Calculated properties

r²SCAN predicts that hexagonal Y$_6$PdSi$_2$ in P-62m, No. 189 has an average net Bader charge per Y atom of 1.30 e, an average net Bader charge per Pd atom of -2.94 e and an average net Bader charge per Si atom of -2.44 e.